Formula	Space group	System	Theory	Theoretical energy gap [eV]
TiRhCuSn	F-43m	(110) surface, 4.4 Å film	HSE	0.0
TiNbVIr	-	slab model of the (110) surface, about 13 Å thick, with Co for the outermost Ir	HSE	0.0
InAl3As4	P3m1, trigonal	(11-20) surface plane, 8.2 Å film	HSE	2.3
MgMnAu2	-	slab model of the (110) surface, about 9 Å thick, with Al for the outermost Mg	PBEsol+DMFT	0.0
KFeMo2O8	P-3m1	(10-10) surface, 14.8 Å film	PBEsol+DMFT	0.8
Ti2MoAl3	Cmmm, orthorhombic	(100) surface plane, 4.1 Å film	r²SCAN	0.0
Sc5PSe4	I4/m, tetragonal	(100) surface plane, 4.3 Å film	HSE03	0.0
IrCo	R-3m	(10-11) surface, 9.1 Å film	r²SCAN	0.0
SrMg5Te6	C2/m, monoclinic	-	evGW0@r²SCAN	2.0
Li2SiS3	Cc, monoclinic	-	rSCAN	3.7
AuCrTe2	R-3m, rhombohedral	(10-10) surface plane, 4.6 Å film	HSE	0.0
HfRuSi	Pnma	(100) surface, 9.5 Å film	HSE	0.0
Ga2Al3PAs4	Imm2, orthorhombic	-	HSE03	1.9
Cu8Al3	C2/m, monoclinic	(100) surface plane, 11.9 Å film	HSE	0.0
PdAu2Sn4	C2/m, monoclinic	(010) surface plane, 6.3 Å film	HSE	0.0
TiAg5	P4/mmm, tetragonal	-	r²SCAN	0.0